* Li3BaAg (P21/m), compare: mixture: RPBE volume in RPBE 29.08 Å³ per atom, formation energy in RPBE -0.097 eV per atom, largest moment on an atom in RPBE 0.00 μB
* monoclinic Ce2Ni5B4 (#12), (001) face, spin-unpolarized: RPBE work function 2.72 eV
* rhombohedral Sb4Se3 (#166): r²SCAN+rVV10 volume 28.4 Å³/atom
* orthorhombic Sc5Sb2 (#63): r²SCAN+rVV10 elongation of the equilibrium shape 1.01, flatness of the equilibrium shape 1.12, mean surface energy of the equilibrium shape 1.177 J/m², formation energy of a 5 nm particle -0.539 eV per atom, sphericity of the equilibrium shape 0.91
* In12Sb(PF6)11F6 (P-3m1): r²SCAN volume 15.2 Å³/atom
* tetragonal CdSnBi2 (#122): r²SCAN+rVV10 bulk modulus 36 GPa
* orthorhombic La3Zn11 (#71): r²SCAN+rVV10 density 7.11 g/cm³, energy above competing phases 22 meV/atom, cohesive energy 2.58 eV/atom, states at Fermi level 0.48 per eV per atom
* monoclinic Zn2Sn2As3N (#5): r²SCAN+rVV10 shear modulus 40 GPa, Young's modulus 102 GPa
* orthorhombic Bi11In20SbSe48 (#22): HSEsol formation energy -0.45 eV/atom
* trigonal Sc6Ga2O (#164), (20-21) face: r²SCAN (remark: on (20−21), with the saddle 0.03 eV below the gas) barrier to splitting gaseous H2 in r2SCAN 0 eV
* rhombohedral Bi2InTe4 (#166): r²SCAN+rVV10 density 7.43 g/cm³, energy above competing phases 35 meV/atom, cohesive energy 2.82 eV/atom, states at Fermi level 0.51 per eV per atom
* Mn2Al (I4/mmm): r²SCAN density 5.61 g/cm³, energy above competing phases 39 meV/atom, cohesive energy 3.54 eV/atom, states at Fermi level 0.76 per eV per atom